Calculated properties

Crystal; System; Functional; Remark; O 1s binding energy shift in the initial-state approximation, relative to the O mean in the pristine film [eV]; Initial-state chemical shift of the O 1s XPS binding energy from the same atom's defect-free value [eV]
amorphous InGaZnO₄ (a-InGaZnO₄); "O atom (bonded to 2 In, 1 Ga and 1 Zn; 3.91 Å from the defect) at an O vacancy holding one H (charge +1; as H on metal; the missing O was bonded to 1 In, 1 Ga and 1 Zn; nearest metals In at 1.9 Å, Ga at 2.3 Å, Zn at 2.4 Å, In at 2.8 Å and In at 3.4 Å)"; r2SCAN meta-GGA; "not checked against measurements; a learned potential made the glass; without the cell's charged background, about 0.2 eV higher per unit of positive charge; with the core hole its sign may differ"; 0.60; 0.01